DFT results

HSE06 on r2SCAN geometries predicts that a Zn atom (bonded to 4 O; 2.65 Å from the defect) at interstitial H (charge -1; as a hydroxyl; nearest metals Zn at 2.5 Å, In at 2.5 Å, In at 2.6 Å, Zn at 2.6 Å and In at 3.6 Å) in low-density a-InGaZnO₄ (ρ = 5.24 g/cm³) (remark: such values missed their lab check; a learned potential made the glass; metals trap two of the electrons, and in HSE06 such forms are almost never as stable as charge +1; includes a lasting rearrangement of the glass) has a ⁶⁷Zn NQCC (C_Q) of 25.7 MHz.
LAK on r2SCAN geometries gives a Zn atom (bonded to 4 O; to 5 O without the defect; 3.94 Å from the defect) at an O vacancy (charge 0; the missing O was bonded to 1 In and 4 Zn; nearest metals Zn at 1.7 Å, Zn at 1.7 Å, In at 2.3 Å, Zn at 2.3 Å and Zn at 2.4 Å) in amorphous In-Zn oxide (In:Zn = 1:5) (remark: such values missed their lab check; a learned potential made the glass; it may ionize in a larger cell) a ⁶⁷Zn NQCC (C_Q) of -12.5 MHz.